Computed values

Within r2SCAN+rVV10, a wurtzite Al0.67Sc0.33N(0001) capacitor with short-circuited Mo(110) electrodes (8 cation planes thick, ordered alloy with zigzag chains of the rarer cation, bcc Mo strained to fit the film, abrupt single-domain model, with 1/3 H added for each outermost cation at its top interface) (remark: not checked against measurements) is found to have a ferroelectric modulation of the two-interface mean electron barrier (P↑ minus P↓) of -0.01 eV, an areal energy difference ΔE/A (polarised up minus polarised down) of -0.32 J m⁻² and a top-electrode bias that makes the up and down polarization states degenerate, to first order of 0.15 V.

Within TASK on r2SCAN+rVV10 geometries, the TiN/AlN/TiN stack in short circuit ((0001)-oriented wurtzite film, Ti-terminated (111) electrodes) (8 cation planes thick, rock-salt TiN strained to fit the film, abrupt single-domain model, with 1 N added for each outermost cation at its top interface) (remark: not checked against measurements; an electrode reconstructed) is found to have a ferroelectric modulation of the two-interface mean electron barrier (P↑ minus P↓) of -0.72 eV.